{"compound": "Ga dangling bond with three N back-bonds plus an added H atom near the interface between Si₃N₄ and the polar faces of GaN", "system": "distance from interface 1 0.6 Å, within GaN, (0001) Ga-face in contact with Si₃N₄", "method": "HSE06", "remark": "one site in one model; a lower structure may be missing; not checked against measurements", "final-minus-initial energy of the passivation reaction, exchanging atoms with molecular H₂, at EF = Ev + Eg/2 of GaN [eV]": -0.17}
{"compound": "a-InGaZnO (In:Ga:Zn = 1:2:1)", "system": "O atom (bonded to 1 In and 2 Ga at 1.84 to 2.39 Å), defect-free quenched configuration #6", "method": "r2SCAN with semicore states", "remark": "such values missed their lab check; a learned potential made the glass", "C_Q(¹⁷O) [MHz]": 5.41}
{"compound": "layer of (001)-oriented m-HfO₂ with an amorphous SiO₂ underlayer", "system": "Hf atom (bonded to 6 O at 2.06 to 2.33 Å and 1 Si at 2.86 Å; 2.0 Å from the defect's centre; 0.9 Å into the monoclinic HfO2 from the interface) at an O vacancy (charge -1; spin moment 1 μB; 0.6 Å into the amorphous SiO2 from the interface) in a stack", "method": "HSE06 ΔSCF", "remark": "atoms' shifts narrowly missed their lab check; one small model of the interface; the mean of any spin-split line; the frozen core made Hf's shifts 21% too large in test molecules", "ΔEB(Hf 4f) relative to the same atom in the defect-free system [eV]": -1.74}
{"compound": "reaction Hf(MeCp)(CH3)* → Hf(MeCp)* + CH3* on Hf/N-terminated HfN(100)", "method": "RPBE//rev-vdW-DF2", "forward activation barrier from the adsorbed reactant [eV]": 0.99}
{"compound": "SiH₃SiH₂SiH₂ adsorbed on Cl-precovered (9.2 nm⁻²) Si-terminated TaSi₂(10-12)", "system": "1.53 nm² surface supercell", "method": "RPBE//rev-vdW-DF2", "remark": "the same calculation in rev-vdW-DF2 missed its lab check on clean surfaces; the surface itself rearranges; the layer rearranges into a higher form than its reference, and a lower one may exist; an adsorbed state may be short-lived; the layer has a lower arrangement that the search missed; may include a further rebuilding of the surface; the layer is metastable", "coverage-induced change in adsorption energy from the clean surface (positive if weaker) [eV]": 2.70}
{"compound": "interstitial Li in amorphous Hf₄₁Si₁₁N₄₈", "system": "inserted into the largest voids, then relaxed, average over sites", "method": "r²SCAN", "remark": "not checked against measurements; a learned potential made the glass", "insertion energy relative to bulk Li [eV]": -0.44}
{"compound": "Pca2_1 Hf₀.₅Zr₀.₅O₂ (100) slab in vacuum (6 cation layers)", "system": "P along c, Hf and Zr in alternate planes, 1×2 periodicity, bare slab, doping 2 Ga_Hf and 1 V_O per 51 Å², dopant sites in the first cation layer at the face with the lower vacuum level before doping", "method": "one-shot HSE06 on r2SCAN+rVV10 orbitals and geometries", "remark": "the same calculation in r2SCAN+rVV10 missed its lab check; the doped film is only metastable; the doped film is only metastable with the dopants in the middle", "energy change on moving Ga from the film's middle to the site, negative if favorable [eV per Ga]": -1.242}
{"compound": "α-cristobalite SiO₂ (101) with silanol number αOH = 4.9 nm⁻² (single silanols)", "system": "Cl atom (in Cl2H2NV; bonded to V; one of 2 alike) of the adsorbed product of the step O-VCl3* + NH3 → O-VCl2(NH2)* + HCl (earlier: VCl4 binds at O-H and loses Cl as HCl), surface coverage 0.61 nm⁻²", "method": "HSE06 ΔSCF on r2SCAN+rVV10 geometries", "remark": "its lab check passed, but had no case like this; the product may have lower forms", "Cl 2p3/2 binding energy (referenced to the vacuum level of the adsorbate-free surface, calibrated to one measured line) [eV]": 204.95}
{"compound": "product complex of the gas-phase protolysis Ru(Me-amd)2(CO)2 + H2O2 → Ru(Me-amd)(OOH)(CO)2 + HMe-amd", "system": "singlet; HMe-amd: N,N'-dimethylacetamidine, Me-amd: N,N'-dimethylacetamidinate", "method": "PBE0-D3(BJ)//ωB97X-D3(BJ)", "remark": "not checked against measurements", "enthalpy change from the free reactants at 298 K [kJ/mol]": -62.3}
{"compound": "monoclinic zirconia", "system": "substitutional palladium impurity at the zirconium site (Pd_Zr), M_tot = 1 μ_B at q = -1, M_tot = 0 μ_B at q = -2, metastable state at q = -1", "method": "r²SCAN", "remark": "such values missed their lab check", "PL FWHM (0 K, electron capture, initial charge -1) [eV]": 0.51}
{"compound": "bilayer of WSiGeN4 (N-Si-N-W-N-Ge-N from the bottom) in AbBcBbA AcCbCcA stacking", "system": "anion positions in capital letters, lowest atomic plane first", "method": "HSE06-D3(BJ) on r2SCAN+rVV10 geometries", "remark": "not checked against measurements", "potential step ΔV (upper minus lower vacuum) [mV]": -1001.9}
{"compound": "2-atom Al nanocluster on Mo(110) with O occupying threefold hollows in a (2×1) superstructure at 50% of a monolayer", "system": "putative global minimum, including any reaction with the surface", "method": "PBEsol", "remark": "the same calculation in r2SCAN+rVV10 missed its lab check; it reacts with the surface, and a lower structure may well be missing", "−E_form per atom of the adsorbed cluster, relative to isolated adatoms (positive = stable) [eV]": 0.49, "energy per atom above the bulk-metal reference [eV]": -0.16, "per-atom atomization energy of the supported cluster, to free atoms and the bare surface [eV]": 3.97}
{"compound": "the reaction CH3CH(CH3)NCHCH3* → CH3CH(CH3)NCCH3* + H* on Ni/Si-terminated NiSi(010) (axes b < a < c)", "method": "r2SCAN+rVV10//rev-vdW-DF2", "remark": "not checked against measurements", "ΔE_rxn (species adsorbed separately) [eV]": -0.09}
{"compound": "theta-alumina", "system": "gallium-magnesium pair (Ga_Al–Mg_Al), charge 0, spin 1/2, on the Al site with 4 O at a mean 1.77 Å and the Al site with 6 O at a mean 1.93 Å, about C1 symmetry, nucleus: O with 2 Al at 1.72 to 1.73 Å and 1 Mg at 1.96 Å, 2.87 Å from the atom with the most spin", "method": "HSE06", "remark": "HSE06, which gave the structure, may spread the hole too far", "l = 1 component of the spin population in the atom's PAW sphere [electrons]": 0.029}
{"compound": "a-InGaZnO (In:Ga:Zn = 3:2:1)", "system": "O atom (bonded to 3 In and 1 Ga; 2.68 Å from the defect) at an O vacancy holding one H (charge -1; as H on metal; the missing O was bonded to 3 In; nearest metals In at 1.9 Å, In at 2.0 Å, In at 2.4 Å, In at 3.0 Å and Ga at 3.5 Å)", "method": "r²SCAN", "remark": "not checked against measurements; a learned potential made the glass; metals trap two of the electrons, and in HSE06 such forms are almost never as stable as charge +1; without the cell's charged background, about 0.2 eV higher per unit of positive charge; with the core hole its sign may differ", "ΔEB(O 1s, initial state) with respect to the pristine-film O average [eV]": -0.24, "initial-state oxygen 1s core-electron binding energy minus that of the same atom without the defect [eV]": -0.34}
{"compound": "Ge(100)-(2×1):H,SH (one of each per dimer, SH at the same end of every dimer in a row)", "system": "band of the bend of GeH bonded to three Ge (2 modes per cell) at the reacting site before the step S-H* + MoO2Cl2 → S-MoO2Cl* + HCl, 1.3 nm² supercell", "method": "r2SCAN+rVV10", "lowest harmonic frequency in the band [cm^-1]": 540, "harmonic wavenumber of the highest mode in the band [cm^-1]": 556}
{"compound": "extra O atom at an interstitial site near the amorphous La₂O₃/amorphous SiO₂ interface", "system": "at a depth of 5.3 Å in amorphous La₂O₃ from interface 1, bonded to 3 La + 1 O for q = +2 and to 4 La for q = -2", "method": "HSE06", "remark": "one site in one model; a metastable level; this method missed its lab check; includes rebonding", "ε_vert(+1→0) − E_VBM(a-La₂O₃) [eV]": 2.90, "reorganization energy in the final charge state, q = +1 → 0 [eV]": 2.19, "ΔQ between the relaxed geometries of charge states +1 and 0 [amu^½ Å]": 20.4}
{"compound": "amorphous In-Zn mixed oxide with a molar In-to-Zn ratio of 1:5", "system": "O atom (bonded to 4 Zn; 3.84 Å from the defect) at an O vacancy holding one H (charge +1; as H on metal; the missing O was bonded to 2 In and 2 Zn; nearest metals Zn at 2.0 Å, In at 2.2 Å, Zn at 2.3 Å, In at 2.4 Å and In at 2.8 Å)", "method": "r²SCAN", "remark": "not checked against measurements; a learned potential made the glass; without the cell's charged background, about 0.2 eV higher per unit of positive charge; with the core hole its sign may differ", "ΔEB(O 1s, initial state) with respect to the pristine-film O average [eV]": 0.14, "initial-state oxygen 1s core-electron binding energy minus that of the same atom without the defect [eV]": 0.04}
{"compound": "a-InGaZnO (In:Ga:Zn = 1:1:4)", "system": "O atom (of those within 4 Å) whose 1s level changes most at interstitial H (charge -1)", "method": "LAK ΔSCF on r2SCAN geometries", "remark": "not checked against measurements; a learned potential made the glass; some sites include a lasting rearrangement of the glass; most sites probably have a lower form", "dispersion (1 s.d.) of oxygen 1s core-level shifts among 24 sites [eV]": 0.51}
{"compound": "β-Si₃N₄(0001) with surface densities of 6.0 nm⁻² for NH₂ and 6.0 nm⁻² for NH", "system": "band of the antisymmetric C-H stretch of CH3 bonded to N (the higher in wavenumber of 2 such; 2 modes per cell) at the reacting site before the step N-Hf(NH2)(NMe2)2* + NH3 → N-Hf(NH2)2(NMe2)* + HNMe2 (earlier: Hf(NMe2)4 binds at N-H and loses NMe2 as HNMe2, then NH3 replaces the grafted group's NMe2 with NH2, releasing HNMe2), 1.5 nm² supercell", "method": "rev-vdW-DF2", "remark": "such values missed their lab check in r2SCAN+rVV10", "intensity-weighted average harmonic wavenumber [cm^-1]": 2987}
{"compound": "pristine (111) facet of Ir", "system": "ordered monolayer of the sulfonic acid C18H38O3S (R-SO3H → RSO3* + ½ H2, R = octadecyl), packing density 5.24 molecules/nm², 1 per supercell", "method": "rev-vdW-DF2", "remark": "this kind of calculation missed its lab check; such tilts were far too large", "tail tilt angle θ from the surface normal [deg]": 19}
{"compound": "a single Co adatom on Al(111) with Bi in a quarter of its top layer", "method": "transition-state theory on r2SCAN+rVV10", "remark": "not checked against measurements; the search for paths was incomplete; a lower route may have been missed; the adatom is metastable, as it's lower once it enters or rearranges the surface; the adatom is partly embedded, or the surface buckles under it; the added element's arrangement is assumed; the prefactor is assumed, and may be tenfold off; only a scale, as the barrier is under 3 kT", "atomic exchange rate per path, adatom with surface atom, at 400 °C [s⁻¹]": 9.4e+11}
{"compound": "Si₂₈B₆P₄O₇₅ glass (a borophosphosilicate with Si, B and P in the atomic proportions 14:3:2)", "system": "reaction B-O + HBr → B-Br + H-O of one molecule with one B-O bond, at one 1.35 Å bond picked for a low product, with the attacked B bonded to 3 O, and the leaving O to 1 B and 1 Si at an angle of 134° to the bond, in the product", "method": "r2SCAN+rVV10", "remark": "the glass is a bond-switching model; the attacked bond doesn't fully break", "partial charge of the attacked boron from Bader analysis [e]": 2.30, "partial charge (Bader) on the leaving O [e]": -1.55, "net atomic charge of the molecule's Br from Bader analysis [e]": -0.62, "q_Bader(transferred H) [e]": 0.70}
{"compound": "gallium nitride (GaN)", "system": "boron-scandium pair (B_Ga–Sc_Ga), charge +1, spin 1/2, about Cs symmetry, nucleus: Ga with 4 N at 1.94 to 1.95 Å, 3.49 Å from the atom with the most spin", "method": "PBEsol on HSE06 geometries", "⁶⁹Ga quadrupole coupling constant [MHz]": 1.63, "site spin magnetisation (Voronoi-cell integration) [electrons]": -0.001}
{"compound": "(100)-oriented Si₀.₅Ge₀.₅ with a 2×1 surface whose dimer atoms each carry one F", "system": "etch step (*Ge)(*GeF)(*Si)SiF + H(g) → (*GeF)(*Si)SiHF + *Ge• (H• breaking the Si-Ge back bond, from the Si side), at a site with one Si that starts bonded to F at 1.59, Si at 2.35, Ge at 2.39 and Ge at 2.47 Å, whose 2.39 Å bond breaks, 1.22 nm² cell", "method": "RPBE//r2SCAN+rVV10", "remark": "not checked against measurements; one random arrangement of the alloy", "product energy minus the sum of the isolated reactant energies [eV]": -1.10}
{"compound": "a single Y adatom on TiN(111), with a full layer of O in the places of the next N", "method": "r2SCAN+rVV10", "remark": "an idealized termination", "closest O separation at the diffusion saddle point (lowest-barrier hop) [Å]": 2.04, "Δz from the clean surface's topmost atom, at the saddle point of the hop with the lowest activation energy [Å]": 1.49, "net Bader charge at the saddle point of the lowest-energy hopping path [e]": 1.92, "unsigned Hirshfeld spin moment of the adatom in the transition state for the easiest hop [Bohr magnetons]": 0.29}
{"compound": "amorphous In-Ga oxide (In:Ga = 3:1)", "system": "Ga atom (bonded to 4 O; 3.72 Å from the defect) at an O vacancy (charge 0; the missing O was bonded to 3 In and 1 Ga; nearest metals Ga at 1.6 Å, In at 2.0 Å, In at 2.3 Å, In at 2.7 Å and Ga at 3.4 Å)", "method": "LAK on r2SCAN geometries", "remark": "such values missed their lab check; a learned potential made the glass; it may ionize in a larger cell; the sign means little, as η is near 1", "⁷¹Ga QCC (C_Q) [MHz]": -9.5}
{"compound": "gaseous CH2I", "system": "name: iodomethyl radical", "method": "binary-encounter-Bethe (BEB) theory on G0W0 levels//ωB97X-D3(BJ)", "remark": "not checked against measurements", "total electron ionization cross section at 10 eV [Å²]": 0.164, "total electron ionization cross section at 12 eV [Å²]": 0.928, "total electron ionization cross section at 15 eV [Å²]": 2.30, "total electron ionization cross section at 20 eV [Å²]": 4.30, "total electron ionization cross section at 30 eV [Å²]": 6.80, "total electron ionization cross section at 50 eV [Å²]": 8.32}
{"compound": "bixbyite-type Y₂O₃(111) prehydroxylated with 3.1 OH/nm² in bridge sites, after uptake of 0.5 HCl/nm²", "system": "surface unit cell of 1.94 nm²", "method": "r2SCAN+rVV10", "number of broken back bonds per cell": 0}
{"compound": "α-quartz germanium dioxide", "system": "nitrogen-yttrium pair (N_O–Y_Ge), minimum-energy configuration at every charge state", "method": "HSE06", "remark": "the pair may not be bound; the supercell may bias an open shell's anisotropy; not checked against measurements", "biaxial strain coefficient of the formation energy ((001) plane, tensile strain positive) in charge state -1, Fermi energy at the valence-band maximum [meV/%]": -105, "rate of change of the formation energy with uniaxial-stress tensile strain along [100], q = -1, Fermi energy at the valence band edge, lowest value over orientations [meV/%]": -71, "maximum strain derivative of the defect formation energy over orientations, uniaxial tension along [100], charge state -1, Fermi level at the VBM [meV/%]": 14}
{"compound": "V-substituted 3C-SiC (F-43m) at a doping level of 3.0×10²¹ atoms/cm³ (6.25% of Si lattice positions)", "system": "ordered neutral dopants, r2SCAN lattice parameters of the pristine host, site symmetry -42m, spin-orbit coupling neglected", "method": "TASK on r2SCAN geometries", "remark": "not checked against measurements; another form is close in energy, and other methods may prefer it; other states lie between the host-like edges", "theoretical Eg(doped) − Eg(undoped), taken between host-like band edges [eV]": 0.231}
{"compound": "tetragonal zirconium silicate (ZrSiO₄)", "space_group": "I4₁/amd", "system": "platinum at an interstitial site (Ptᵢ)", "method": "HSE06", "remark": "a lower state may be missing; spin-orbit coupling matters here, and is left out; less sure for a partly filled d or f shell; the host's gap may be too narrow; this method missed its lab check", "charge-state transition level (0/2−) referenced to the VBM [eV]": 5.02, "charge-state transition level (0/2−) under the CBM [eV]": 1.44}